| Formula | System | Method | Result |
|---|---|---|---|
| gaseous ZrS⁻ | doublet, anion of: zirconium monosulfide | ωB97X-D3(BJ) | distance between the zirconium and sulfur atoms 2.231 Å |
| gaseous Zr(SH)4 | name: tetrakis(sulfanyl)zirconium | ωB97X-D3(BJ) | distance from central Zr to ligand S 2.410 Å; θ_min(S–Zr–S) 109 deg; maximum S-Zr-S angle 110 deg |